Computed values

Cd4Hg2S3Se3 [No. 164]; MACE-MPA-0 (machine-learned potential); volume 22.6 Å³ per atom